Computed values

- Ni3InSnSe2 (space group R-3m): r²SCAN intrinsic resistivity at 300 K 32.3 μΩ-cm
- AgAl7 (space group Pmmm): GGA-PBEsol intrinsic resistivity at 300 K 5.4 μΩ-cm
- Zr2PdNiCu2In2 (space group P-4m2): GGA-PBEsol intrinsic resistivity at 300 K 30.6 μΩ-cm
- Sr2IrNi2 (space group Immm): GGA-PBEsol intrinsic resistivity at 300 K 23.8 μΩ-cm
- Ti4AlC2S (space group P-6m2): GGA-PBEsol intrinsic resistivity at 300 K 18.0 μΩ-cm
- intermetallic Sc3RhNi2 (space group P4/mmm): GGA-PBEsol intrinsic resistivity at 300 K 9.3 μΩ-cm
- LaRuIn5 (space group P4/mmm): GGA-PBEsol intrinsic resistivity at 300 K 16.9 μΩ-cm
- BaPt2Zn2 (space group I4/mmm): r²SCAN intrinsic resistivity at 300 K 17.2 μΩ-cm
- intermetallic HfScCu (space group P4/nmm): GGA-PBEsol intrinsic resistivity at 300 K 56.5 μΩ-cm
- vanadium tungsten carbide VWC (space group P31m): r²SCAN intrinsic resistivity at 300 K 38.1 μΩ-cm
- intermetallic Pd5Zn (space group P-62m): GGA-PBEsol intrinsic resistivity at 300 K 22.8 μΩ-cm
- intermetallic TiIr2Cu (space group P4/mmm): GGA-PBEsol intrinsic resistivity at 300 K 24.1 μΩ-cm
- hafnium niobium carbide HfNbC (space group Fmmm): GGA-PBEsol intrinsic resistivity at 300 K 24.2 μΩ-cm
- intermetallic CaAu5Zn (space group I-4m2), on the lattice of SrAu5Zn: GGA-PBEsol intrinsic resistivity at 300 K 21.5 μΩ-cm
- intermetallic ZnYAl4 (space group Immm): GGA-PBEsol intrinsic resistivity at 300 K 18.3 μΩ-cm
- Au2SiSb (space group R3m): GGA-PBEsol intrinsic resistivity at 300 K 29.4 μΩ-cm